Simulation summary

Task: estimate the r²SCAN+D3(BJ) result for SrZn2N2 (110) (P2/m, #10) (7.6 Å film) (remark: doubtful: it includes the strain energy of another functional's geometry).
Answer: surface energy 0.5 J/m²

Q: What does PBEsol give for the (111) surface of delta-TiH2 (Fm-3m) (5.1 Å film) (remark: doubtful: it includes the strain energy of another functional's geometry)?
A: The surface energy is 1.6 J/m².

Q: What does r²SCAN+rVV10 give for BeNi (110) (Pm-3m, #221) (5.5 Å film)?
A: The surface energy is 2.8 J/m².

Q: What does PW91 give for Al5P2As3 (100) (Imm2, #44) (7.9 Å film) (remark: doubtful: it includes the strain energy of another functional's geometry)?
A: The surface energy is 0.8 J/m².

Task: estimate the PBEsol result for TiTaSi2 (100) (Immm, #71) (3.5 Å film).
Answer: surface energy 2.3 J/m²

Task: estimate the PET-MAD-S 1.6 (machine-learned potential) result for L12 Pd3Sn (111) (Pm-3m, #221) (9.3 Å film).
Answer: surface energy 1.3 J/m²

Q: What does optB88-vdW give for the (11-20) surface of MoRu (P-6m2) (6.8 Å film) (remark: doubtful: it includes the strain energy of another functional's geometry)?
A: The surface energy is 2.8 J/m².

Task: estimate the PBE result for TiGeO4 (010) (Cmmm, #65) (9.6 Å film) (remark: doubtful: it includes the strain energy of another functional's geometry).
Answer: surface energy 1.0 J/m²

Task: estimate the PBE result for WMo3 (010) (Cmmm, #65) (6.7 Å film).
Answer: surface energy 3.0 J/m²

Task: estimate the PBEsol result for Zr2CSi (010) (Pmc21, #26) (5.0 Å film).
Answer: surface energy 2.2 J/m²

Q: What does MS2 give for the (001) face of keatite (SiO2) (9.1 Å film) (remark: doubtful: it includes the strain energy of another functional's geometry)?
A: The surface energy is 2.2 J/m².
In the lab, SiO2 (phase not stated) shows a mean surface energy of 0.287 J/m² (surface free energy in vacuo).

Q: What does PBE give for the (10-10) surface of Hf2InC MAX phase (P63/mmc) (8.6 Å film)?
A: The surface energy is 2.3 J/m².

Task: estimate the SevenNet-0 (machine-learned potential) result for the (11-20) surface of CoCuSi4 (R-3m) (3.8 Å film).
Answer: surface energy 1.0 J/m²

Task: estimate the PET-OMat-S (machine-learned potential) result for Zr3CN2 (001) (I4/mmm, #139) (20.9 Å film).
Answer: surface energy 1.0 J/m²

Q: What does PET-OMat-S (machine-learned potential) give for Si3C2Ge (110) (C2221, #20) (4.5 Å film)?
A: The surface energy is 1.1 J/m².

Q: What does PET-OMAD-S (machine-learned potential) give for CoNiSi2 (001) (P21, #4) (8.8 Å film)?
A: The surface energy is 1.4 J/m².

Task: estimate the PBE result for tetragonal rutile VO2 (001) (7.1 Å film).
Answer: surface energy 1.2 J/m²

Task: estimate the r²SCAN result for BaSi2 (11-20) (P6/mmm, #191) (8.2 Å film) (remark: doubtful: it includes the strain energy of another functional's geometry).
Answer: surface energy 0.3 J/m²

Q: What does LDA give for the (11-20) surface of MnZnSe2 (P3m1) (8.1 Å film) (remark: doubtful: it includes the strain energy of another functional's geometry)?
A: The surface energy is 0.5 J/m².

Task: estimate the r²SCAN result for Fe5Co4Ni (110) (P4/mmm, #123) (4.0 Å film) (remark: doubtful: it includes the strain energy of another functional's geometry).
Answer: surface energy 2.4 J/m²

Q: What does PBE give for thortveitite-type In2Ge2O7 (110) (16.0 Å film)?
A: The surface energy is 0.8 J/m².

Task: estimate the PBE+rVV10L result for Co2AlPb2 (10-10) (P-3m1, #164) (10.4 Å film) (remark: doubtful: it includes the strain energy of another functional's geometry).
Answer: surface energy 1.6 J/m²

Task: estimate the r²SCAN result for HfO2 (100) (Pca21, #29) (10.5 Å film) (remark: doubtful: it includes the strain energy of another functional's geometry).
Answer: surface energy 1.6 J/m²

Q: What does PBE give for BaBiO2Br (100) (I4mm, #107) (6.1 Å film) (remark: doubtful: it includes the strain energy of another functional's geometry)?
A: The surface energy is 0.7 J/m².